CuHg$_2$GaTe$_4$ (I-42m) by DFT (r2SCAN) => net magnetization 0.00 Bohr magnetons per atom
Ca$_2$ZnBi$_2$ (Cmc2$_1$) by r2SCAN+rVV10 => net magnetization 0.00 Bohr magnetons per atom
Ho$_2$CuSb$_4$ (P-4m2) by r2SCAN+rVV10 (remark: 4f moments left out) => net magnetization 0.00 Bohr magnetons per atom
K$_3$Au$_3$Br$_8$ (C2/c) by r2SCAN+rVV10 => net magnetization 0.00 Bohr magnetons per atom
BiCuSe (Pnma) by r2SCAN+rVV10 => net magnetization 0.00 Bohr magnetons per atom
Zn8P8TeSe8S15 (P1) by r2SCAN+D4 => net magnetization 0.00 Bohr magnetons per atom
Dy2SnS5 (Pbam) by DFT (r2SCAN) (remark: 4f moments left out) => net magnetization 0.00 Bohr magnetons per atom
BaCu$_2$Ga$_2$ (C2/c) by DFT (r2SCAN) => net magnetization 0.00 Bohr magnetons per atom
As$_2$TeSe$_6$ (C2/m) by r2SCAN+D4 => net magnetization 0.00 Bohr magnetons per atom
AlTaCl$_8$ (Cmcm) by r2SCAN+rVV10 => net magnetization 0.00 Bohr magnetons per atom
Pd5Te2 (C2/m) by r2SCAN+rVV10 => net magnetization 0.00 Bohr magnetons per atom
Li$_2$BaGa$_3$ (Cmcm) by DFT (r2SCAN) => net magnetization 0.00 Bohr magnetons per atom